Calculated properties

InGaZnO4 (amorphous, low density, 5.53 g/cm³), O atom (bonded to 1 In, 2 Ga and 1 Zn; 3.29 Å from the defect) at an O vacancy (charge 0; the missing O was bonded to 2 In, 1 Ga and 1 Zn; nearest metals Zn at 1.5 Å, Ga at 1.6 Å, In at 2.3 Å, In at 2.6 Å and Zn at 3.8 Å) / r²SCAN (remark: not checked against measurements; a learned potential made the glass; with the core hole its sign may differ) / initial-state oxygen 1s core-electron binding energy minus its mean value in the film without defects: -0.02 eV / initial-state O 1s core-level shift (CLS) from the same atom's binding energy in the pristine structure: -0.20 eV
amorphous In-Ga oxide (In:Ga = 1:2), O atom (bonded to 1 In and 2 Ga; 3.05 Å from the defect) at an O vacancy (charge 0; the missing O was bonded to 4 Ga; nearest metals Ga at 1.8 Å, Ga at 2.1 Å, Ga at 2.3 Å, Ga at 2.3 Å and Ga at 3.2 Å) / r²SCAN (remark: not checked against measurements; a learned potential made the glass; with the core hole its sign may differ) / initial-state oxygen 1s core-electron binding energy minus its mean value in the film without defects: 0.01 eV / initial-state O 1s core-level shift (CLS) from the same atom's binding energy in the pristine structure: 0.21 eV
non-crystalline Ga2O3, O atom (bonded to 4 Ga; 3.25 Å from the defect) at an O vacancy (charge 0; the missing O was bonded to 3 Ga; nearest metals Ga at 1.7 Å, Ga at 1.9 Å, Ga at 3.1 Å, Ga at 3.2 Å and Ga at 3.7 Å) / r²SCAN (remark: not checked against measurements; a learned potential made the glass; includes a lasting rearrangement of the glass; with the core hole its sign may differ) / initial-state oxygen 1s core-electron binding energy minus its mean value in the film without defects: 0.07 eV / initial-state O 1s core-level shift (CLS) from the same atom's binding energy in the pristine structure: -0.22 eV
amorphous In-Ga-Zn-O (In:Ga:Zn = 1:3:6), O atom (bonded to 2 Ga and 2 Zn; 2.68 Å from the defect) at an O vacancy holding two H (charge +2; as one H on metal and a hydroxyl; the missing O was bonded to 1 In, 1 Ga and 2 Zn; nearest metals Ga at 1.9 Å, Zn at 2.0 Å, Zn at 2.2 Å, In at 3.1 Å and Ga at 3.5 Å) / r²SCAN (remark: not checked against measurements; a learned potential made the glass; without the cell's charged background, about 0.2 eV higher per unit of positive charge; with the core hole its sign may differ) / initial-state oxygen 1s core-electron binding energy minus its mean value in the film without defects: 0.71 eV / initial-state O 1s core-level shift (CLS) from the same atom's binding energy in the pristine structure: 0.19 eV
amorphous In-Ga-Zn-O (In:Ga:Zn = 1:4:1), O atom (bonded to 1 In and 2 Ga; 3.11 Å from the defect) at an O vacancy (charge 0; the missing O was bonded to 1 In and 2 Ga; nearest metals Ga at 1.3 Å, Ga at 1.7 Å, In at 2.5 Å, Ga at 3.1 Å and Ga at 3.4 Å) / r²SCAN (remark: not checked against measurements; a learned potential made the glass; with the core hole its sign may differ) / initial-state oxygen 1s core-electron binding energy minus its mean value in the film without defects: -0.34 eV / initial-state O 1s core-level shift (CLS) from the same atom's binding energy in the pristine structure: -0.06 eV
amorphous In-Ga-Zn-O (In:Ga:Zn = 2:1:1), O atom (bonded to 2 In and 2 Zn; 2.71 Å from the defect) at interstitial H (charge -1; as a hydroxyl; nearest metals Zn at 2.5 Å, Ga at 2.8 Å, In at 2.8 Å, In at 3.0 Å and In at 3.0 Å) / r²SCAN (remark: not checked against measurements; a learned potential made the glass; it may ionize in a larger cell; metals trap two of the electrons, and in HSE06 such forms are almost never as stable as charge +1; without the cell's charged background, about 0.2 eV higher per unit of positive charge; with the core hole its sign may differ) / initial-state oxygen 1s core-electron binding energy minus its mean value in the film without defects: -0.38 eV / initial-state O 1s core-level shift (CLS) from the same atom's binding energy in the pristine structure: -0.27 eV
amorphous In-Zn oxide (In:Zn = 1:5), O atom (bonded to 1 In and 3 Zn; 2.85 Å from the defect) at an O vacancy (charge 0; the missing O was bonded to 4 Zn; nearest metals Zn at 1.5 Å, Zn at 1.8 Å, Zn at 2.0 Å, Zn at 2.4 Å and Zn at 3.2 Å) / r²SCAN (remark: not checked against measurements; a learned potential made the glass; with the core hole its sign may differ) / initial-state oxygen 1s core-electron binding energy minus its mean value in the film without defects: 0.60 eV / initial-state O 1s core-level shift (CLS) from the same atom's binding energy in the pristine structure: -0.05 eV
amorphous In-Ga-Zn-O (In:Ga:Zn = 3:1:2), O atom (bonded to 2 In and 1 Ga; 3.69 Å from the defect) at an O vacancy (charge +2; the missing O was bonded to 2 In and 2 Zn; nearest metals Zn at 2.1 Å, In at 2.4 Å, In at 2.5 Å, Zn at 2.5 Å and In at 3.2 Å) / r²SCAN (remark: not checked against measurements; a learned potential made the glass; without the cell's charged background, about 0.2 eV higher per unit of positive charge; with the core hole its sign may differ) / initial-state oxygen 1s core-electron binding energy minus its mean value in the film without defects: -0.06 eV / initial-state O 1s core-level shift (CLS) from the same atom's binding energy in the pristine structure: 0.21 eV
non-crystalline In2O3, O atom (bonded to 3 In; 1.93 Å from the defect) at an O vacancy (charge +2; the missing O was bonded to 4 In; nearest metals In at 1.9 Å, In at 2.3 Å, In at 2.6 Å, In at 2.8 Å and In at 3.0 Å) / r²SCAN (remark: not checked against measurements; a learned potential made the glass; without the cell's charged background, about 0.2 eV higher per unit of positive charge; with the core hole its sign may differ) / initial-state oxygen 1s core-electron binding energy minus its mean value in the film without defects: 0.22 eV / initial-state O 1s core-level shift (CLS) from the same atom's binding energy in the pristine structure: 0.40 eV
amorphous In-Ga-Zn-O (In:Ga:Zn = 4:1:1), O atom (bonded to 2 In and 1 Ga; 2.96 Å from the defect) at interstitial H (charge -1; as H on metal; nearest metals In at 1.8 Å, In at 2.1 Å, Zn at 2.2 Å, Zn at 2.8 Å and Ga at 3.0 Å) / r²SCAN (remark: not checked against measurements; a learned potential made the glass; the structure isn't a minimum in HSE06; usually not the lowest form at this charge; without the cell's charged background, about 0.2 eV higher per unit of positive charge; with the core hole its sign may differ) / initial-state oxygen 1s core-electron binding energy minus its mean value in the film without defects: 0.33 eV / initial-state O 1s core-level shift (CLS) from the same atom's binding energy in the pristine structure: 0.07 eV
amorphous In-Ga-Zn-O (In:Ga:Zn = 3:1:1), O atom (bonded to 2 In, 1 Ga and 1 Zn; 3.46 Å from the defect) at an O vacancy (charge 0; the missing O was bonded to 3 In; nearest metals In at 1.9 Å, In at 1.9 Å, In at 2.0 Å, Ga at 3.5 Å and In at 3.8 Å) / r²SCAN (remark: not checked against measurements; a learned potential made the glass; with the core hole its sign may differ) / initial-state oxygen 1s core-electron binding energy minus its mean value in the film without defects: 0.15 eV / initial-state O 1s core-level shift (CLS) from the same atom's binding energy in the pristine structure: 0.13 eV
amorphous In-Ga-Zn oxide (In:Ga:Zn = 4:2:3), O atom (bonded to 1 In, 2 Ga and 1 Zn; 2.98 Å from the defect) at interstitial H (charge -1; as H on metal; nearest metals Zn at 1.6 Å, Zn at 2.0 Å, Ga at 2.5 Å, In at 3.2 Å and In at 3.2 Å) / r²SCAN (remark: not checked against measurements; a learned potential made the glass; usually not the lowest form at this charge; without the cell's charged background, about 0.2 eV higher per unit of positive charge; with the core hole its sign may differ) / initial-state oxygen 1s core-electron binding energy minus its mean value in the film without defects: 0.35 eV / initial-state O 1s core-level shift (CLS) from the same atom's binding energy in the pristine structure: -0.08 eV
amorphous In-Ga-Zn-O (In:Ga:Zn = 1:2:1), O atom (bonded to 1 In and 2 Ga; 2.69 Å from the defect) at an O vacancy (charge 0; the missing O was bonded to 1 In, 2 Ga and 1 Zn; nearest metals Ga at 1.6 Å, In at 1.6 Å, Zn at 1.9 Å, Ga at 3.2 Å and Ga at 3.2 Å) / r²SCAN (remark: not checked against measurements; a learned potential made the glass; includes a lasting rearrangement of the glass; with the core hole its sign may differ) / initial-state oxygen 1s core-electron binding energy minus its mean value in the film without defects: 0.12 eV / initial-state O 1s core-level shift (CLS) from the same atom's binding energy in the pristine structure: 0.25 eV
amorphous In-Ga-Zn oxide (In:Ga:Zn = 3:2:1), O atom (bonded to 2 In, 1 Ga and 1 Zn; 3.24 Å from the defect) at an O vacancy holding one H (charge -1; as H on metal; the missing O was bonded to 3 In and 1 Ga; nearest metals Ga at 2.0 Å, In at 2.3 Å, In at 2.3 Å, In at 2.8 Å and Zn at 3.5 Å) / r²SCAN (remark: not checked against measurements; a learned potential made the glass; it may ionize in a larger cell; metals trap two of the electrons, and in HSE06 such forms are almost never as stable as charge +1; includes a lasting rearrangement of the glass; without the cell's charged background, about 0.2 eV higher per unit of positive charge; with the core hole its sign may differ) / initial-state oxygen 1s core-electron binding energy minus its mean value in the film without defects: 0.00 eV / initial-state O 1s core-level shift (CLS) from the same atom's binding energy in the pristine structure: -0.16 eV
amorphous Ga-Zn oxide (Ga:Zn = 1:5), O atom (bonded to 1 Ga and 3 Zn; 3.53 Å from the defect) at interstitial H (charge -1; as a hydroxyl; nearest metals Zn at 2.2 Å, Ga at 2.3 Å, Zn at 2.5 Å, Zn at 2.6 Å and Zn at 2.7 Å) / r²SCAN (remark: not checked against measurements; a learned potential made the glass; metals trap two of the electrons, and in HSE06 such forms are almost never as stable as charge +1; includes a lasting rearrangement of the glass; without the cell's charged background, about 0.2 eV higher per unit of positive charge; with the core hole its sign may differ) / initial-state oxygen 1s core-electron binding energy minus its mean value in the film without defects: -0.28 eV / initial-state O 1s core-level shift (CLS) from the same atom's binding energy in the pristine structure: -0.04 eV
amorphous In-Ga-Zn-O (In:Ga:Zn = 1:3:2), O atom (bonded to 1 In and 3 Zn; 2.78 Å from the defect) at interstitial H (charge +1; as a hydroxyl; nearest metals Zn at 2.4 Å, Zn at 2.5 Å, Ga at 2.6 Å, Zn at 2.7 Å and In at 2.7 Å) / r²SCAN (remark: not checked against measurements; a learned potential made the glass; without the cell's charged background, about 0.2 eV higher per unit of positive charge; with the core hole its sign may differ) / initial-state oxygen 1s core-electron binding energy minus its mean value in the film without defects: 0.24 eV / initial-state O 1s core-level shift (CLS) from the same atom's binding energy in the pristine structure: 0.50 eV
amorphous In-Ga-Zn oxide (In:Ga:Zn = 1:1:2), O atom (bonded to 1 In, 1 Ga and 2 Zn; 3.11 Å from the defect) at interstitial H (charge -1; as a hydroxyl; nearest metals Zn at 2.3 Å, Zn at 2.3 Å, Ga at 2.5 Å, Ga at 2.8 Å and In at 3.0 Å) / r²SCAN (remark: not checked against measurements; a learned potential made the glass; metals trap two of the electrons, and in HSE06 such forms are almost never as stable as charge +1; without the cell's charged background, about 0.2 eV higher per unit of positive charge; with the core hole its sign may differ) / initial-state oxygen 1s core-electron binding energy minus its mean value in the film without defects: 0.12 eV / initial-state O 1s core-level shift (CLS) from the same atom's binding energy in the pristine structure: -0.04 eV
amorphous In-Ga-Zn-O (In:Ga:Zn = 2:2:1), O atom (bonded to 3 In and 1 Zn; 3.68 Å from the defect) at interstitial H (charge -1; as H on metal; nearest metals Ga at 1.7 Å, Zn at 1.7 Å, In at 3.0 Å, Ga at 3.0 Å and In at 3.2 Å) / r²SCAN (remark: not checked against measurements; a learned potential made the glass; usually not the lowest form at this charge; includes a lasting rearrangement of the glass; without the cell's charged background, about 0.2 eV higher per unit of positive charge; with the core hole its sign may differ) / initial-state oxygen 1s core-electron binding energy minus its mean value in the film without defects: 0.01 eV / initial-state O 1s core-level shift (CLS) from the same atom's binding energy in the pristine structure: -0.24 eV
amorphous In-Ga-Zn oxide (In:Ga:Zn = 1:1:4), O atom (neighbours Ga at 1.85 Å (which has 4 O), Zn at 2.01 Å (4 O), Zn at 2.01 Å (5 O), Zn at 2.03 Å (4 O)), defect-free, quenched sample 4 / r²SCAN (remark: not checked against measurements; a learned potential made the glass) / initial-state oxygen 1s core-electron binding energy minus its mean value in the film without defects: 0.44 eV
non-crystalline Ga-Zn oxide of metal composition Ga:Zn = 5:1, O atom (bonded to 3 Ga; 2.50 Å from the defect) at interstitial H (charge -1; as H on metal; nearest metals Ga at 1.5 Å, Ga at 1.8 Å, Ga at 3.0 Å, Ga at 3.1 Å and Ga at 3.2 Å) / r²SCAN (remark: not checked against measurements; a learned potential made the glass; usually not the lowest form at this charge; without the cell's charged background, about 0.2 eV higher per unit of positive charge; with the core hole its sign may differ) / initial-state oxygen 1s core-electron binding energy minus its mean value in the film without defects: -0.88 eV / initial-state O 1s core-level shift (CLS) from the same atom's binding energy in the pristine structure: -0.45 eV